DFT results

[r2SCAN-D4//ωB97X-D3(BJ)] gaseous Mo(OSiH2OSiH2N(CH3)2)(N(CH3)2)3: ΔEST (triplet minus singlet) = 24.5 kJ mol⁻¹
[optB88-vdW//rev-vdW-DF2] CH2OH adsorbed on Mo(321) precovered with 1.2 PhEt per nm², 1.67 nm² cell, PhEt: ethylbenzene (remark: the same calculation in rev-vdW-DF2 missed its lab check on clean surfaces; the clean surface's cell may differ in width): E_ads − E_ads(clean surface), positive if weaker = 0.06 eV
[r2SCAN+rVV10] amorphous La2Si2O7, reaction Si-O + H2S → Si-SH + H-O of one molecule with one Si-O bond, at one 1.61 Å bond picked for a low transition state, with the attacked Si bonded to 4 O, and the leaving O to 1 Si and 2 La at angles of 99° and 109° to the bond, with the molecule beside it, before it reacts (remark: a learned potential made the glass; other bonds change too): q_Bader(attacked Si) = 3.20 e, Bader charge on the leaving O atom = -1.52 e, Bader charge on the S atom of the molecule = 0.01 e, q_Bader(transferred H) = -0.03 e
[hybrid DFT (HSE06)] zincblende AlAs, aluminum-on-arsenic antisite defect, total magnetic moment 3 μB for q = +1 and 2 μB for q = 0: ε(+1/0) − Ev = 0.75 eV, Ec − ε(+1/0) = 1.34 eV
[HSE06 (partly with r2SCAN force constants) + T-matrix and Boltzmann transport] c-BN, interstitial iron atom, charge state +1, 1 unpaired electron, free-carrier scattering neglected, defect concentration 1 × 10²⁰ cm⁻³ (remark: the same calculation in r2SCAN missed its lab check on dopants that give free carriers; the defect's scattering is probably a little low; leaves out scattering by the defect's spin or reorientation; from a small supercell, whose images affect the defect strongly; rough, as a distortion around the defect is nearly unstable): lattice thermal conductivity at 300 K with defect scattering from force-constant changes only (defect mass neglected) = 225 W/(m K)
[hybrid DFT (HSE06)] ZrSiO4 (I4_1/amd, no. 141), interstitial chlorine (Cl_i) diffusion, path: the lowest for long-range travel along one line, charge +1 (remark: not checked against measurements): activation energy for migration = 0.17 eV
[DFT (r2SCAN)] cubic InP (F-43m, no. 216), phosphorus-on-indium antisite defect adjacent to a nitrogen-for-phosphorus substitution, charge 0, atom: N with 3 In at 2.12 Å, part of the defect: ground-state Bader charge of N = -1.23 e
[PBEsol on r2SCAN+rVV10 geometries] a shorted capacitor of polar (Pca21) Hf0.5Zr0.5O2 (001) between Ni(111) electrodes, 8 cation planes thick, ordered alloy, fcc Ni strained to fit the film, abrupt single-domain model, polarization counted from cubic fluorite (remark: not checked against measurements): E⊥ in the film (normal to the film plane, negative if opposing P) = 3.8 MV/cm